Computed values

* MoRe4C3 (P-6m2), isolated Cu impurity: r²SCAN heat of solution of Cu 2.81 eV, heat of solution of Cu at saturation 2.81 eV, change of volume by one atom of Cu -1.0 Å³, excess of the heat at saturation over that from the element 0.00 eV